[RPBE on r2SCAN geometries] interstitially incorporated Mo in amorphous W2N, seeded in the largest open-volume sites and relaxed, site-averaged (remark: the same calculation in r2SCAN missed its lab check; a learned potential made the glass; an estimate, as the glass settled further at some sites; some hops end in hardly any well; single hops understate the barrier to diffusion): solution energy at the easiest hop's saddle (against bulk Mo) = 1.74 eV
[RPBE on r2SCAN geometries] interstitially incorporated Ni in amorphous Ni55W45, seeded in the largest open-volume sites and relaxed, site-averaged (remark: not checked against measurements; a learned potential made the glass; a lower path may be missing): solution energy at the easiest hop's saddle (against bulk Ni) = 1.71 eV